Computed values

crystal	symmetry	case	functional	remark	result
InGa3Se2S2	P3m1	-1.5% biaxial strain in the (0001) plane	PBE+D4	-	energy relative to the unstrained cell 3.983 meV/atom; mean in-plane stress, positive in tension -1.800 GPa
CsPbCl2Br	P4/mmm	-1.2% biaxial strain in the (100) plane	PBEsol+D3(BJ)	-	energy relative to the unstrained cell 2.481 meV/atom; mean in-plane stress, positive in tension -0.879 GPa
ZnMg2O3	P-3m1	-2.4% biaxial strain in the (0001) plane	PET-OMat-S (machine-learned potential)	-	energy relative to the unstrained cell 13.03 meV/atom; mean in-plane stress, positive in tension -9.203 GPa
Cd3Se2Te	P3m1	+1.5% uniaxial strain along [0001]	bond-order (force field)	-	energy relative to the unstrained cell 1.257 meV/atom; uniaxial stress, positive in tension 0.867 GPa
TiZrBa2O6	Fm-3m	-1.2% uniaxial strain along [001]	rigid-ion Morse (force field)	-	energy relative to the unstrained cell 1.203 meV/atom; uniaxial stress, positive in tension -2.389 GPa
Ta2W2Ti	Cm	-1.2% uniaxial strain along [001]	EAM (force field)	-	energy relative to the unstrained cell 2.240 meV/atom; uniaxial stress, positive in tension -3.593 GPa
Ti3CN2	Immm	-2.4% biaxial strain in the (010) plane	GFN1-xTB (tight binding)	-	energy relative to the unstrained cell 15.13 meV/atom; mean in-plane stress, positive in tension -11.43 GPa
Cu3BiS3	R-3	-1.6% biaxial strain in the (0001) plane	DFT (PBE)	-	energy relative to the unstrained cell 3.536 meV/atom; mean in-plane stress, positive in tension -2.005 GPa
α-Ti	P63/mmc	+0.8% biaxial strain in the (0001) plane	MEAM (force field)	-	energy relative to the unstrained cell 1.302 meV/atom; mean in-plane stress, positive in tension 1.457 GPa
TiZrGe4O12	C2	+3.6% shear strain between [001] and [010]	DFT (PBE)	-	energy relative to the unstrained cell 2.458 meV/atom; shear stress 1.569 GPa
Sb2Te3	-	sheet, +1.5% biaxial strain in its plane	MACE-MPA-0+D3(BJ) (machine-learned potential)	-	energy relative to the unstrained cell 2.822 meV/atom; mean in-plane stress, positive in tension 0.934 N/m
bismuth sulfobromide	-	2D slab, +1.5% biaxial strain in its plane	DFT (PBE)	-	energy relative to the unstrained cell 3.136 meV/atom; mean in-plane stress, positive in tension 0.844 N/m
Na2CoAlO4	C2/m	-2.4% uniaxial strain along [001], other dimensions held	DFT (PBEsol)	-	energy relative to the unstrained cell 6.071 meV/atom; uniaxial stress, positive in tension -8.384 GPa
AlInCO	P3m1	+2.4% biaxial strain in the (0001) plane	PET-OMAD-S (machine-learned potential)	-	energy relative to the unstrained cell 10.10 meV/atom; mean in-plane stress, positive in tension 4.720 GPa
Nb2TiHf3N6	P-3m1	+0.75% biaxial strain in the (0001) plane	PET-OMat-S (machine-learned potential)	-	energy relative to the unstrained cell 1.487 meV/atom; mean in-plane stress, positive in tension 2.861 GPa
ordered GaTe0.5Se0.5	R-3m	+1% biaxial strain in the (11-20) plane	PET-OMat-S (machine-learned potential)	-	energy relative to the unstrained cell 0.916 meV/atom; mean in-plane stress, positive in tension 0.612 GPa
HfSi2N4	Pm	-3% uniaxial strain along [010], other dimensions held	PET-OMat-S (machine-learned potential)	-	energy relative to the unstrained cell 12.78 meV/atom; uniaxial stress, positive in tension -11.59 GPa
ZrHf3Se4Te4	-	2D slab, +3% biaxial strain in its plane	DFT (PBE)	-	energy relative to the unstrained cell 12.15 meV/atom; mean in-plane stress, positive in tension 1.488 N/m
Ga2S2Te	I41md	+2.4% biaxial strain in the (001) plane	PET-OMat-S+D3(BJ) (machine-learned potential)	-	energy relative to the unstrained cell 5.313 meV/atom; mean in-plane stress, positive in tension 1.342 GPa
19H-silicon carbide	-	+2% biaxial strain in the (10-10) plane, other dimensions held	DFT (PBE)	-	energy relative to the unstrained cell 13.08 meV/atom; mean in-plane stress, positive in tension 10.32 GPa
ordered Hf0.5Zr0.5Se2	C2/m	+1.5% biaxial strain in the (100) plane	PBE+D3(BJ)	-	energy relative to the unstrained cell 4.495 meV/atom; mean in-plane stress, positive in tension 1.926 GPa
Al2GaLuO6	R3	-1.2% biaxial strain in the (10-10) plane	DFT (PBE)	-	energy relative to the unstrained cell 3.152 meV/atom; mean in-plane stress, positive in tension -3.900 GPa
ordered Ag2Sb0.5As0.5	P4mm	+3% uniaxial strain along [100]	PET-OMat-S (machine-learned potential)	-	energy relative to the unstrained cell 2.378 meV/atom; uniaxial stress, positive in tension 1.318 GPa
ferroelectric sodium nitrite	-	+1.6% uniaxial strain along [001], other dimensions held	DFT (PBEsol)	-	energy relative to the unstrained cell 0.303 meV/atom; uniaxial stress, positive in tension 0.950 GPa
smithsonite (zinc carbonate)	-	+1% biaxial strain in the (0001) plane	MACE-MPA-0 (machine-learned potential)	-	energy relative to the unstrained cell 1.541 meV/atom; mean in-plane stress, positive in tension 2.477 GPa
Cd5Zn3SSe7	R3m	-3.6% biaxial strain in the (0001) plane, other dimensions held	Stillinger-Weber (force field)	-	energy relative to the unstrained cell 32.13 meV/atom; mean in-plane stress, positive in tension -5.831 GPa
ordered Ge1.5Si1.5N4	C2	+4.5% biaxial strain in the (100) plane, other dimensions held	DFT (PBEsol)	-	energy relative to the unstrained cell 61.80 meV/atom; mean in-plane stress, positive in tension 19.55 GPa
Al3Ga3P2As4	P3m1	+2.25% shear strain between [1-100] and [0001]	GFN1-xTB (tight binding)	-	energy relative to the unstrained cell 0.909 meV/atom; shear stress 0.577 GPa
YScN2	P3m1	+2% uniaxial strain along [0001]	DFT (PBE)	-	energy relative to the unstrained cell 5.284 meV/atom; uniaxial stress, positive in tension 6.744 GPa
SnTiBa2O6	P4/mmm	-2.4% biaxial strain in the (100) plane	hybrid DFT (HSE06)	doubtful: it includes the strain energy of another functional's geometry	energy relative to the unstrained cell 0.715 meV/atom
lead(II) oxide	-	2D slab, +0.5% biaxial strain in its plane	DFT (PBEsol)	-	energy relative to the unstrained cell 0.136 meV/atom; mean in-plane stress, positive in tension 0.281 N/m
BaSrZrTiO6	Pmmm	-0.8% uniaxial strain along [010]	DFT (PBE)	-	energy relative to the unstrained cell 0.736 meV/atom; uniaxial stress, positive in tension -1.963 GPa